Simulation summary

formula & symmetry & system & method & remark & result \\
\hline
Sc3RhCo2Ge3 & Amm2 & (010) surface, 5.5 Å film & PET-OMat-S (machine-learned potential) & - & E_surf 1.8 J m⁻² \\
Co₃WTi₂Ge₃ & Amm2, #38 & (010) surface plane, 20.9-Å-thick slab & HSE06 & doubtful: it includes the strain energy of another functional's geometry & E_surf 1.9 J m⁻² \\
CaNi2Ga & P63/mmc & (10-10) surface, 10.6 Å film & vdW-DF2 & - & work function φ 4.0 eV \\
NiRh₄ & R3̄m, #166 & (0001) surface plane, 10.7-Å-thick slab & PBEsol & - & magnetic moment 0.2 μB/atom \\
MgZrSi2O7 & C2 & - & HSE06 & - & calculated widest DOS gap near the Fermi level EF 6.322 eV; calculated E_gap (HOMO-LUMO) 6.322 eV \\
BiY₄As₂Se & P2/m, #10 & neutral Se antisite on the As site (Se_As) (site 2 of 2), 32-atom cell, chemical potentials of the pure elements & r2SCAN & - & energy of formation -0.3 eV \\
AlGaSe₃ & Cmc2₁, #36 & - & r2SCAN+D3(BJ) & - & average volume per atom 23 Å^3/atom \\
Sn₂CuAu & R3̄, #148 & - & PBEsol & - & average volume per atom 20 Å^3/atom \\
AgCaGe₂ & Pnma, #62 & - & MACE-MPA-0 (machine-learned potential) & - & lowest zone-center optical phonon frequency (negative if imaginary) 30.46 1/cm \\
ilmenite-type TiZnO₃ & - & Au at the Zn position (Au_Zn), 1/8 substitution & r2SCAN & - & total magnetic moment per cell 1 μB; largest single-site spin moment (m_max) 0.494 μB \\
BaRuO4 & I41/a & - & LAK & not the ground state; doubtful: it includes the strain energy of another functional's geometry & heat of formation -2.0 eV atom⁻¹ \\
Ga₄In₂As₅Sb & C2, #5 & neutral As self-interstitial (Asᵢ), 24-atom cell, chemical potentials of the pure elements & optB88-vdW & doubtful: it includes the strain energy of another functional's geometry & energy of formation 3.1 eV \\